BaB2O4(11-20) covered by SrTl(100) / r²SCAN+rVV10 / closest atomic contact across the interface: 2.28 Å / potential step due to the interface dipole: 1.55 eV
substitutional Mn on the Al or Ga site at the Al0.25Ga0.75N/GaN(0001) heterointerface, 2.85·10¹⁴ at./cm² / hybrid DFT (HSE06) / bulk-to-interface segregation energy ΔE_seg (GaN bulk reference): -0.01 eV / change in the band offsets of Al0.25Ga0.75N relative to GaN: 0.11 eV
Te(10-10)/SrS2(112) stack / r²SCAN+rVV10 with HSE06 band edges / valence band offset (Te relative to SrS2): 0.17 eV / conduction band offset (Te relative to SrS2): -1.80 eV
La2SiO5(100) covered by Cu(110) / r²SCAN+rVV10 / closest atomic contact across the interface: 2.13 Å / potential step due to the interface dipole: 2.45 eV
CuAu(101) on top of La2SiO5(−101) / r²SCAN+rVV10 with HSE06 band edges / n-type barrier height: 3.30 eV
AlF3(10-14) covered by Bi(01-12) / r²SCAN+rVV10 (remark: this method failed a lab check: work of separation) / work of separation (WoS): 0.18 J/m^2
ScAs(100)/Mg2NF(001) / r²SCAN+rVV10 with HSE06 band edges (remark: this method failed a lab check: a barrier's change between two metals on one substrate) / n-type barrier height: 2.08 eV / p-type barrier height: 1.59 eV
P4mm BaTiO3(100) on F-43m ZnS(110) / r²SCAN+rVV10 / closest atomic contact across the interface: 2.04 Å